{"formula": "Li3Hf3Ta2Co5Ge5", "sg": "R3m", "xc": "r2SCAN+rVV10", "ΔE_f [eV per atom]": -0.47}